trigonal LiTlAl$_2$Br$_8$ [P-3, no. 147] was studied in r2SCAN+rVV10, where its electron DOS effective mass equals 3.9 mₑ, its effective DOS N$_c$ (T = 300 K) equals 1.9e+20 cm⁻³, its energy distance from the lowest conduction band to the next equals 0.17 eV, its m$_h$ equals 5.7 mₑ, its m$_{dh}$* equals 11 mₑ and its N$_v$ at 300 K equals 9.3e+20 cm⁻³.
Within r²SCAN, triclinic Cd$_2$(PO$_4$)(OH) [P-1, no. 2] is found to have an electron DOS effective mass of 0.42 mₑ, an effective DOS N$_c$ (T = 300 K) of 6.9e+18 cm⁻³, an energy distance from the lowest conduction band to the next of 2.85 eV, a m$_h$ of 3.7 mₑ, a m$_{dh}$* of 5.5 mₑ and a N$_v$ at 300 K of 3.3e+20 cm⁻³.
Within r2SCAN+U, monoclinic Rb$_2$CeMnO$_4$ [P2/m, no. 10] is found to have an electron DOS effective mass of 17 mₑ, an effective DOS N$_c$ (T = 300 K) of 1.7e+21 cm⁻³, an energy separation to the next conduction band of the same spin of 0.00 eV, a m$_h$ of 4.3 mₑ, a m$_{dh}$* of 7.1 mₑ and a N$_v$ at 300 K of 4.8e+20 cm⁻³.
monoclinic WO$_3$ [P2$_1$/c, no. 14] was studied in r²SCAN, where its electron DOS effective mass equals 1.4 mₑ, its effective DOS N$_c$ (T = 300 K) equals 4e+19 cm⁻³, its energy distance from the lowest conduction band to the next equals 0.47 eV, its m$_h$ equals 1.7 mₑ, its m$_{dh}$* equals 4.3 mₑ and its N$_v$ at 300 K equals 2.2e+20 cm⁻³.
Within r²SCAN, trigonal Cs$_2$Sb$_2$B$_2$O$_7$ [P-3m1, no. 164] is found to have an electron DOS effective mass of 1.4 mₑ, an effective DOS N$_c$ (T = 300 K) of 4.2e+19 cm⁻³, an energy distance from the lowest conduction band to the next of 2.12 eV, a m$_h$ of 2.1 mₑ, a m$_{dh}$* of 4.4 mₑ and a N$_v$ at 300 K of 2.3e+20 cm⁻³.
Within r²SCAN, monoclinic LaYCrN$_4$ [P2$_1$/m, no. 11] is found to have an electron DOS effective mass of 3.1 mₑ, an effective DOS N$_c$ (T = 300 K) of 1.4e+20 cm⁻³, an energy distance from the lowest conduction band to the next of 0.40 eV, a m$_h$ of 1.6 mₑ, a m$_{dh}$* of 2.9 mₑ and a N$_v$ at 300 K of 1.3e+20 cm⁻³.
Within r2SCAN+rVV10, monoclinic Rb$_3$PmTb$_2$Te$_6$ [C2/m, no. 12] is found to have an electron DOS effective mass of 1.3 mₑ, an effective DOS N$_c$ (T = 300 K) of 3.8e+19 cm⁻³, an energy distance from the lowest conduction band to the next of 0.22 eV, a m$_h$ of 0.53 mₑ, a m$_{dh}$* of 1.0 mₑ and a N$_v$ at 300 K of 2.7e+19 cm⁻³.
monoclinic Cu2SiS3 [Cc] was studied in r²SCAN, where its electron DOS effective mass equals 0.31 mₑ, its effective DOS N$_c$ (T = 300 K) equals 4.4e+18 cm⁻³, its energy distance from the lowest conduction band to the next equals 0.54 eV, its m$_h$ equals 1.2 mₑ, its m$_{dh}$* equals 2.1 mₑ and its N$_v$ at 300 K equals 7.4e+19 cm⁻³.
Within r2SCAN+rVV10, monoclinic Rb$_3$PrSm$_2$Se$_6$ [C2/m, no. 12] is found to have an electron DOS effective mass of 1.3 mₑ, an effective DOS N$_c$ (T = 300 K) of 3.8e+19 cm⁻³, an energy distance from the lowest conduction band to the next of 0.33 eV, a m$_h$ of 0.77 mₑ, a m$_{dh}$* of 1.4 mₑ and a N$_v$ at 300 K of 4.4e+19 cm⁻³.
Within r2SCAN+U+rVV10, orthorhombic Rb$_3$Ti$_2$Cl$_9$ [Cmc2$_1$, no. 36] is found to have an electron DOS effective mass of 4.6 mₑ, an effective DOS N$_c$ (T = 300 K) of 2.4e+20 cm⁻³, an energy separation to the next conduction band of the same spin of 0.00 eV, a spin splitting between the conduction band edges of 0.47 eV, a m$_h$ of 11 mₑ and a m$_{dh}$* of 6.0 mₑ.
Within r2SCAN+rVV10, tetragonal BaMnSbF [P4/nmm, no. 129] is found to have an electron DOS effective mass of 3.6 mₑ, an effective DOS N$_c$ (T = 300 K) of 1.7e+20 cm⁻³, an energy separation to the next conduction band of the same spin of 0.00 eV, a m$_h$ of 0.61 mₑ, a m$_{dh}$* of 3.1 mₑ and a N$_v$ at 300 K of 1.4e+20 cm⁻³.
Li3YTe3 [R-3] was studied in r2SCAN+rVV10, where its electron DOS effective mass equals 3.2 mₑ, its effective DOS N$_c$ (T = 300 K) equals 1.4e+20 cm⁻³, its energy distance from the lowest conduction band to the next equals 0.04 eV, its m$_h$ equals 0.52 mₑ, its m$_{dh}$* equals 0.70 mₑ and its N$_v$ at 300 K equals 1.5e+19 cm⁻³.
InPuO4(OH)2 [P-1] was studied in r²SCAN, where its electron DOS effective mass equals 6.0 mₑ, its effective DOS N$_c$ (T = 300 K) equals 3.7e+20 cm⁻³, its energy separation to the next conduction band of the same spin equals 0.04 eV, its m$_h$ equals 2.9 mₑ, its m$_{dh}$* equals 3.2 mₑ and its N$_v$ at 300 K equals 1.4e+20 cm⁻³.
Within r²SCAN, trigonal LaAgCdAs$_2$ [P3m1, no. 156] is found to have an electron DOS effective mass of 0.23 mₑ, an effective DOS N$_c$ (T = 300 K) of 2.7e+18 cm⁻³, an energy distance from the lowest conduction band to the next of 0.81 eV, a m$_h$ of 0.33 mₑ, a m$_{dh}$* of 0.69 mₑ and a N$_v$ at 300 K of 1.4e+19 cm⁻³.
CeCuOTe [P21/m] was studied in r²SCAN, where its electron DOS effective mass equals 1.4 mₑ, its effective DOS N$_c$ (T = 300 K) equals 4.1e+19 cm⁻³, its energy separation to the next conduction band of the same spin equals 0.08 eV, its spin splitting between the conduction band edges equals 0.47 eV, its m$_h$ equals 11 mₑ and its m$_{dh}$* equals 4.6 mₑ.
monoclinic Na$_3$AlO$_3$ [P2$_1$/c, no. 14] was studied in r²SCAN, where its electron DOS effective mass equals 0.43 mₑ, its effective DOS N$_c$ (T = 300 K) equals 7e+18 cm⁻³, its energy distance from the lowest conduction band to the next equals 1.85 eV, its m$_h$ equals 12 mₑ, its m$_{dh}$* equals 12 mₑ and its N$_v$ at 300 K equals 1.1e+21 cm⁻³.
Within r2SCAN+rVV10, monoclinic KCu$_2$IBrCl [P2$_1$/m, no. 11] is found to have an electron DOS effective mass of 0.39 mₑ, an effective DOS N$_c$ (T = 300 K) of 6.1e+18 cm⁻³, an energy distance from the lowest conduction band to the next of 1.19 eV, a m$_h$ of 5.1 mₑ, a m$_{dh}$* of 5.7 mₑ and a N$_v$ at 300 K of 3.4e+20 cm⁻³.
monoclinic K$_2$CaP$_2$O$_6$ [C2/m, no. 12] was studied in r²SCAN, where its electron DOS effective mass equals 0.73 mₑ, its effective DOS N$_c$ (T = 300 K) equals 1.6e+19 cm⁻³, its energy distance from the lowest conduction band to the next equals 0.74 eV, its m$_h$ equals 1.5 mₑ, its m$_{dh}$* equals 1.7 mₑ and its N$_v$ at 300 K equals 5.7e+19 cm⁻³.
Within r²SCAN, colemanite (CaB$_3$O$_4$(OH)$_3$·H$_2$O) is found to have an electron DOS effective mass of 0.57 mₑ, an effective DOS N$_c$ (T = 300 K) of 1.1e+19 cm⁻³, an energy distance from the lowest conduction band to the next of 1.02 eV, a m$_h$ of 9.5 mₑ, a m$_{dh}$* of 12 mₑ and a N$_v$ at 300 K of 1.1e+21 cm⁻³.
PbSeO4 [P21/c] was studied in r²SCAN, where its electron DOS effective mass equals 1.1 mₑ, its effective DOS N$_c$ (T = 300 K) equals 2.8e+19 cm⁻³, its energy distance from the lowest conduction band to the next equals 0.00 eV, its m$_h$ equals 2.9 mₑ, its m$_{dh}$* equals 5.8 mₑ and its N$_v$ at 300 K equals 3.5e+20 cm⁻³.
FeB2O4 [P-1] was studied in r2SCAN+U, where its electron DOS effective mass equals 36 mₑ, its effective DOS N$_c$ (T = 300 K) equals 5.4e+21 cm⁻³, its energy separation to the next conduction band of the same spin equals 0.00 eV, its m$_h$ equals 21 mₑ, its m$_{dh}$* equals 17 mₑ and its N$_v$ at 300 K equals 1.7e+21 cm⁻³.
monoclinic BaEuI$_4$ [C2/c, no. 15] was studied in r2SCAN+rVV10, where its electron DOS effective mass equals 1.9 mₑ, its effective DOS N$_c$ (T = 300 K) equals 6.7e+19 cm⁻³, its energy separation to the next conduction band of the same spin equals 0.06 eV, its spin splitting between the conduction band edges equals 0.36 eV, its m$_{dh}$* equals 27 mₑ and its N$_v$ at 300 K equals 3.5e+21 cm⁻³.
Within r2SCAN+rVV10, monoclinic Sr$_2$TbPaS$_6$ [P2$_1$/c, no. 14] is found to have an electron DOS effective mass of 20 mₑ, an effective DOS N$_c$ (T = 300 K) of 2.3e+21 cm⁻³, an energy distance from the lowest conduction band to the next of 0.00 eV, a m$_h$ of 2.4 mₑ, a m$_{dh}$* of 6.0 mₑ and a N$_v$ at 300 K of 3.7e+20 cm⁻³.
Within r2SCAN+U, KMnHP3O10 [P-1] is found to have an electron DOS effective mass of 5.4 mₑ, an effective DOS N$_c$ (T = 300 K) of 3.1e+20 cm⁻³, an energy separation to the next conduction band of the same spin of 0.17 eV, a spin splitting between the conduction band edges of 2.17 eV, a m$_h$ of 4.9 mₑ and a m$_{dh}$* of 5.2 mₑ.